Simulation summary

1. Zn8GaAl6 in P-3: r2SCAN electrons per atom (filled shells, Al 3p) 2.6, band centre from the Fermi level (filled shells, Al 3p) -4.56 eV
2. Y4Co4Ga in C2/m: r2SCAN electrons per atom (filled shells, Ga 4p) 2.6, band centre from the Fermi level (filled shells, Ga 4p) -2.61 eV
3. Ca5Ge3 in I4/mcm: r2SCAN electrons per atom (filled shells, Ge 4s) 1.7, band centre from the Fermi level (filled shells, Ge 4s) -7.58 eV, electrons per atom (filled shells, Ge 4p) 4.2, band centre from the Fermi level (filled shells, Ge 4p) -1.34 eV
4. Cu3Ag in C2/m: r2SCAN electrons per atom (filled shells, Cu 3d) 9.8, band centre from the Fermi level (filled shells, Cu 3d) -2.78 eV, electrons per atom (filled shells, Ag 4d) 9.8, band centre from the Fermi level (filled shells, Ag 4d) -5.35 eV
5. La11Ni4In9 in Cmmm: r2SCAN electrons per atom (filled shells, In 5s) 1.2, band centre from the Fermi level (filled shells, In 5s) -5.46 eV, electrons per atom (filled shells, In 5p) 2.0, band centre from the Fermi level (filled shells, In 5p) -1.63 eV
6. RbNa3Pa4O12 in Im-3: r2SCAN electrons per atom (filled shells, Rb 4p) 5.9, band centre from the valence band top (filled shells, Rb 4p) -8.94 eV, electrons per atom (filled shells, Pa 6d) 1.6, band centre from the valence band top (filled shells, Pa 6d) -2.77 eV, electrons per atom (filled shells, Pa 5f) 1.5, band centre from the valence band top (filled shells, Pa 5f) -1.55 eV
7. HfPdPtAl in F-43m: r2SCAN electrons per atom (filled shells, Hf 5d) 2.9, band centre from the Fermi level (filled shells, Hf 5d) -3.57 eV, electrons per atom (filled shells, Pd 4d) 9.3, band centre from the Fermi level (filled shells, Pd 4d) -3.87 eV, electrons per atom (filled shells, Pt 5d) 8.9, band centre from the Fermi level (filled shells, Pt 5d) -4.28 eV
8. MgRh4Zn2Sn in P4/mmm: r2SCAN electrons per atom (filled shells, Sn 5p) 2.8, band centre from the Fermi level (filled shells, Sn 5p) -4.25 eV
9. Sc2Cr4Ge3C3 in C2/c: r2SCAN electrons per atom (filled shells, C 2p) 3.3, band centre from the Fermi level (filled shells, C 2p) -3.94 eV
10. HgSb4S8 in C2/c: r2SCAN+rVV10 electrons per atom (filled shells, Hg 5d) 9.9, band centre from the valence band top (filled shells, Hg 5d) -6.92 eV, electrons per atom (filled shells, Sb 5s) 1.9, band centre from the valence band top (filled shells, Sb 5s) -8.13 eV, electrons per atom (filled shells, Sb 5p) 2.4, electrons per atom (filled shells, S 3p) 4.6
11. Cu2HfSi in Cmcm: r2SCAN electrons per atom (filled shells, Cu 3d) 9.7, band centre from the Fermi level (filled shells, Cu 3d) -4.00 eV, electrons per atom (filled shells, Hf 5d) 3.3, band centre from the Fermi level (filled shells, Hf 5d) -2.99 eV, electrons per atom (filled shells, Si 3p) 3.4, band centre from the Fermi level (filled shells, Si 3p) -4.10 eV
12. Ba7SiO4(BO3)3Br in P63mc: r2SCAN electrons per atom (filled shells, Ba 5p) 5.9, band centre from the valence band top (filled shells, Ba 5p) -10.99 eV, electrons per atom (filled shells, Si 3p) 0.9, band centre from the valence band top (filled shells, Si 3p) -3.90 eV, electrons per atom (filled shells, B 2p) 1.1, band centre from the valence band top (filled shells, B 2p) -3.74 eV
13. ZrIrPt2 in P4/mmm: r2SCAN electrons per atom (filled shells, Zr 4d) 3.0, band centre from the Fermi level (filled shells, Zr 4d) -3.65 eV, electrons per atom (filled shells, Ir 5d) 8.0, band centre from the Fermi level (filled shells, Ir 5d) -2.87 eV, electrons per atom (filled shells, Pt 5d) 8.9, band centre from the Fermi level (filled shells, Pt 5d) -3.89 eV
14. Ba2MgGa4Sn3 in P-4m2: r2SCAN electrons per atom (filled shells, Ba 5p) 6.0, band centre from the Fermi level (filled shells, Ba 5p) -14.32 eV, electrons per atom (filled shells, Ga 4s) 1.4, band centre from the Fermi level (filled shells, Ga 4s) -6.24 eV, electrons per atom (filled shells, Ga 4p) 2.5, band centre from the Fermi level (filled shells, Ga 4p) -3.04 eV
15. BaCuCrSe3 in P21/m: r2SCAN electrons per atom (filled shells, Se 4p) 5.0, band centre from the valence band top (filled shells, Se 4p) -3.44 eV
16. Cs2AgGeCl5 in Cmc21: r2SCAN+rVV10 electrons per atom (filled shells, Cs 5p) 6.0, band centre from the valence band top (filled shells, Cs 5p) -7.30 eV, electrons per atom (filled shells, Ag 4d) 9.9, band centre from the valence band top (filled shells, Ag 4d) -1.88 eV, electrons per atom (filled shells, Ge 4s) 1.9, band centre from the valence band top (filled shells, Ge 4s) -6.23 eV